Simulation summary

zirconium tantalum carbide (ZrTa3C4) (space group I4/mmm, #139), (101) facet, top layer ZrC, then TaC | DFT-r2SCAN | work function φ: 2.61 eV
NpPt (space group Cmcm), (001) surface, ending in NpPt over NpPt | DFT-r2SCAN | work function φ: 3.29 eV
Nb2GeSiSb2 (space group P-4m2, #115), (101) facet, top layer Sb, then Ge | DFT-r2SCAN | work function φ: 4.77 eV
magnesium rhodium iridium germanide (Mg4RhIrGe2) (space group P-6m2, #187), (10-11) facet, top layer a half layer of Mg, then Mg, MgGe and Ir | DFT-r2SCAN | work function φ: 3.46 eV
manganese niobium vanadium selenide (MnNbVSe4) (space group Cm, #8), (001) facet, top layer Se, then MnSe | DFT-r2SCAN | work function φ: 5.17 eV
nickel rhodium sulfide (Ni2RhS4) (space group Imma, #74), (011) facet, top layer Rh, then Ni | DFT-r2SCAN | work function φ: 4.28 eV
YIrGa intermetallic (space group Pnma, #62), (101) facet, top layer YIr, then Y | DFT-r2SCAN | work function φ: 3.31 eV
Sc2Si9B36C (space group Cm, #8), (110) facet, top layer B, then Sc | DFT-r2SCAN | work function φ: 4.48 eV
Co7Al12 (space group P-1), (010) surface, ending in Al over Al and Co | DFT-r2SCAN | work function φ: 4.51 eV
CuRhSiS4 (space group Imma, #74), (101) facet, top layer a half layer of Si, then Cu | DFT-r2SCAN | work function φ: 5.60 eV
Ag3Zn5 (space group Cmmm), (110) surface, ending in AgZn over Ag | DFT-r2SCAN | work function φ: 4.32 eV
NbReSi (space group Ima2), (011) surface, ending in Nb over Nb and 2 Si | DFT-r2SCAN | work function φ: 4.30 eV